GGA-PBEsol run on Ti_Ni at the Σ3 (111)[1-10] STGB in CsCl-type NiAl, area per solute atom of 0.57 nm² (remark: not checked against measurements) finished: segregation energy from a substitutional site in bulk NiAl (negative if bound) (most stable site) = -0.69 eV